Task: estimate the PBEsol result for the band of the O-H stretch of OH bonded to Si (one mode per cell) at the reacting site after the step O-SiMe3* + SiH2Cl2 → O-SiH2Cl* + SiMe3Cl (earlier: SiMe3(NMe2) binds at O-H and loses NMe2 as HNMe2) on alpha-cristobalite SiO2 (101) surface carrying 4.9 × 10¹⁴ single silanols/cm² (cell area 1.6 nm²) (remark: the product may have lower forms).
Answer: average interatomic distance in the bonds that stretch 0.971 Å

Task: estimate the r2SCAN result for GaN [F-43m, cubic] (under (111)[11-2] shear, all other stress components relaxed).
Answer: deformation energy (1.4% strain in shear) 0.6 meV/atom, deformation energy (3.5% strain in shear) 3.5 meV/atom, deformation energy (7% strain in shear) 13.2 meV/atom, deformation energy (10.5% strain in shear) 28.2 meV/atom, deformation energy (14% strain in shear) 47.8 meV/atom and deformation energy (17.5% strain in shear) 71.4 meV/atom

Task: estimate the HSE06 result for a complex of a vacant Al site and Sc at the Al position in 2H-AlN (charge 0, spin 3/2, about Cs symmetry, nucleus: Al with 4 N at 1.87 to 1.89 Å, 1.87 Å from the atom with the most spin, mean of 2 alike, the higher in isotropic coupling's size of 2 such).
Answer: spin-up minus spin-down electron count in the atom's Voronoi cell -0.001 electrons, local s-channel spin population (PAW-sphere projection) -0.003 electrons, local p-channel spin population (PAW-sphere projection) -0.005 electrons and d contribution to the site's PAW-sphere spin magnetisation 0.004 electrons

Task: estimate the PBEsol result for HfO2 (polar orthorhombic Pca2₁) doped with Gd on 6.25% of the cation sublattice and charge-balanced by vacancies on 1.56% of O sites ((111) film, +3% biaxial strain, one Hf30Gd2O63 SQS, lowest-barrier unconstrained switching path found, 32 f.u.) (remark: not checked against measurements).
Answer: switching barrier E_b 20.3 meV per formula unit